We ran HSE06 ΔSCF on r2SCAN+rVV10 geometries on a surface Al atom (bonded to 3 O, and to Cl of the adsorbate; 0.4 Å above the adsorbate-free surface's top heavy atom; one of 3 alike) beside intact adsorbed AlCl3 on bare (0001) surface of α-Al2O3 (surface coverage 0.73 nm⁻²) (remark: its lab check passed, but had no case like this; its calibration, in a metal, may not carry over) and found that its Al 2p3/2 XPS peak position on a binding-energy scale zeroed at the adsorbate-free surface's vacuum level and calibrated with one measured line is 79.06 eV.
We ran r2SCAN ΔSCF on r2SCAN+rVV10 geometries on a surface Al atom (bonded to 6 Ni and 4 Al, and to F of the adsorbate; 0.1 Å above the adsorbate-free surface's top heavy atom) beside reacted WF6 (split into F5W (on Al and Ni) and F (on Al)) on bare NiAl(110) (coverage 1.08 per nm²) (remark: its lab check passed, but had no case like this; its calibration, in a metal, may not carry over; other products may be lower) and found that its Al 2p3/2 BE (vs. EF, one-point calibration to experiment) is 72.85 eV.
When a surface Al atom (bonded to 3 N, and to O of the adsorbate; level with the adsorbate-free surface's top heavy atom; one of 2 alike) beside reacted HCOOH (split into CHO2 (on Al) and H (on N)) on AlN(10-10) (clean surface) (surface coverage 1.08 nm⁻²) is calculated with r2SCAN ΔSCF on r2SCAN+rVV10 geometries (remark: its lab check passed, but had no case like this; its calibration, in a metal, may not carry over; other products may be lower), the Al 2p3/2 XPS peak position on a binding-energy scale zeroed at the adsorbate-free surface's vacuum level and calibrated with one measured line is 77.95 eV.
We ran PBEsol ΔSCF on r2SCAN+rVV10 geometries on an Al atom (in C4H13AlN; bonded to 2 H and N, and to 3 Cu of the surface) of reacted AlH3(NEtMe2) (split into C4H13AlN (on Cu) and H (on Cu)) on clean Cu(111) surface (surface coverage 1.14 nm⁻²) (remark: its lab check passed, but had no case like this; its calibration, in a metal, may not carry over; other products may be lower) and found that its Al 2p3/2 BE (vs. EF, one-point calibration to experiment) is 72.96 eV.
We ran r2SCAN ΔSCF on r2SCAN+rVV10 geometries on an Al atom (in C4H10AlO; bonded to O and C, and to O of the surface) of reacted AlMe2(OiPr) (split into C4H10AlO (on O) and CH3 (on Si)) on amorphous SiO2 surface with OH at an areal density of 4.1 nm⁻² (surface coverage 0.69 nm⁻²) (remark: its lab check passed, but had no case like this; one small patch, and a learned potential made the glass; the surface is metastable, as it has a lower form; its calibration, in a metal, may not carry over; other products may be lower) and found that its Al 2p3/2 XPS peak position on a binding-energy scale zeroed at the adsorbate-free surface's vacuum level and calibrated with one measured line is 80.29 eV.
When an Al atom (bonded to 2 C and Cl, and to 3 Ru of the surface) of intact adsorbed AlMe2Cl on clean Ru(0001) surface (surface coverage 0.99 nm⁻²) is calculated with RPBE ΔSCF on r2SCAN+rVV10 geometries (remark: its lab check passed, but had no case like this; its calibration, in a metal, may not carry over; at best metastable, as a reacted form is lower), the Al 2p3/2 BE (vs. EF, one-point calibration to experiment) is 72.88 eV.
When a surface Al atom (bonded to 2 Al, and to 2 O and Cl of the adsorbate; 1.2 Å above the adsorbate-free surface's top heavy atom) beside reacted MoO2Cl2 (split into ClMo (on Al), 2 × O (on Al) and Cl (on Al)) on bare Al(111) (coverage 0.91 per nm²) is calculated with PBEsol ΔSCF on r2SCAN+rVV10 geometries (remark: its lab check passed, but had no case like this; other products may be lower), the Al 2p3/2 BE (vs. EF, one-point calibration to experiment) is 73.76 eV and the Al 2p3/2 CLS relative to the substrate component is 1.11 eV.
We ran RPBE ΔSCF on r2SCAN+rVV10 geometries on an Al atom (bonded to 3 N, and to 2 Ru and Al of the surface) of intact adsorbed Al(NMe2)3 on RuAl(110) (clean surface) (surface coverage 1.00 nm⁻²) (remark: its lab check passed, but had no case like this; its calibration, in a metal, may not carry over) and found that its Al 2p3/2 BE (vs. EF, one-point calibration to experiment) is 73.34 eV.